Calculated properties

With PBEsol ΔSCF on r²SCAN+rVV10 geometries, we obtain for a surface Mo atom (bonded to 10 Mo, and to 2 Cl of the adsorbate; 0.1 Å above the adsorbate-free surface's top heavy atom) beside reacted GaCl3 (split into Ga (on Mo) and 3 × Cl (on Mo)) on bare Mo(110) (coverage 0.89 per nm²) (remark: its lab check passed, but had no case like this; other products may be lower) a Mo 3d5/2 BE (vs. E_F, one-point calibration to experiment) of 227.84 eV and a Mo 3d5/2 core-level shift with respect to the substrate line of -0.05 eV.